Simulation summary

| compound | case | method | remark | log10 of the net rate per site in s⁻¹ at 150 °C, for this reaction in the absence of competing ones | log10 of the net rate per site in s⁻¹ at 250 °C, for this reaction in the absence of competing ones | log10 of the net rate per site in s⁻¹ at 350 °C, for this reaction in the absence of competing ones |
|---|---|---|---|---|---|---|
| clean Ru(0001) | reaction Ru(tmm)(CO)3 → C7H5O3Ru* + H* (by C-H scission; Ru(tmm)(CO)3 = tricarbonyl(trimethylenemethane)ruthenium) at a full inhibitor layer of acetylacetone (enol) (bound by Hacac → C5H7O2* + ½ H2; 2.5 per nm²), 1.57 nm² periodic slab, gas held at 10 Pa | transition-state theory on rev-vdW-DF2//r2SCAN+rVV10 | not checked against measurements; assumes that the H is carried off; with estimated vibrations | -17.4 | -14.3 | -12.2 |
| methylated amorphous SiO2 as a model for SiOCH, with 2.8 Si–CH3 nm⁻² and 1.4 OH nm⁻² | reaction [C4H12NSi]* + Ru(cymene)(chd) → [C4H12NSi]Ru(cymene)* + chd (Ru(cymene)(chd) = (1,3-cyclohexadiene)(p-cymene)ruthenium) at a full inhibitor layer of bis(dimethylamino)dimethylsilane (bound by SiMe2(NMe2)2 + H* → SiC4H12N* + C2H7N; 0.7 per nm²), 1.45 nm² periodic slab, gas held at 10 Pa | transition-state theory on optB88-vdW//r2SCAN+rVV10 | not checked against measurements; from a constrained structure, not a true saddle; one patch of a glass that a learned potential made; the products lie above the transition state; the slab may have a lower form; the top may be a constrained point on the way into the layer; with estimated vibrations | -22.9 | -18.6 | -15.6 |
| amorphous Al2O3 with 7.2 OH/nm² | reaction [C4H12NSi]* + Mo(PhEt)2 → [C4H12NSi]Mo(PhEt)* + PhEt (Mo(PhEt)2 = bis(ethylbenzene)molybdenum) at a full inhibitor layer of bis(dimethylamino)dimethylsilane (bound by SiMe2(NMe2)2 + H* → SiC4H12N* + C2H7N; 1.8 per nm²), 1.11 nm² periodic slab, gas held at 10 Pa | transition-state theory on r2SCAN+rVV10 | not checked against measurements; crowded by its periodic images; from a constrained structure, not a true saddle; one patch of a glass that a learned potential made; the slab has a lower form; with estimated vibrations | -22.2 | -17.7 | -14.7 |
| (0001) surface of β-Si3N4 with 6.0 OH and 6.0 NH groups per square nanometre | reaction O-H* + HfCl4 → O-HfCl3* + HCl at a full inhibitor layer of (dimethylamino)trimethylsilane (bound by SiMe3(NMe2) + H* → SiC3H9* + C2H7N; 2.0 per nm²), less one molecule per cell,, 1.50 nm² periodic slab, gas held at 10 Pa | transition-state theory on rev-vdW-DF2//r2SCAN+rVV10 | not checked against measurements; from a constrained structure, not a true saddle; the slab has a lower form; with estimated vibrations | -4.2 | -0.9 | 0.1 |
| clean W(110) | reaction Ru(tmm)(CO)3 → Ru(tmm)(CO)2* + CO* (Ru(tmm)(CO)3 = tricarbonyl(trimethylenemethane)ruthenium) at a full inhibitor layer of butanal (bound by butanal → C4H7O* + ½ H2; 4.0 per nm²), 1.48 nm² periodic slab, gas held at 10 Pa | transition-state theory on r2SCAN+rVV10 | not checked against measurements; the inhibitors move aside, over an unknown barrier; the product can fall back, so it assumes a further step that takes 1 s; with estimated vibrations | -11.6 | -12.6 | -13.3 |